{"compound": "InGaZnO4 in the amorphous phase", "system": "O atom (bonded to 2 Ga and 1 Zn; to 1 In, 2 Ga and 2 Zn without the defect; 2.70 Å from the defect) at an O vacancy (charge +2; the missing O was bonded to 2 In and 1 Ga; nearest metals Ga at 2.4 Å, In at 2.5 Å, In at 2.5 Å, Ga at 3.0 Å and Zn at 3.1 Å)", "method": "LAK on r2SCAN geometries", "remark": "such values missed their lab check; a learned potential made the glass", "quadrupole coupling C_Q of ¹⁷O [MHz]": -3.19}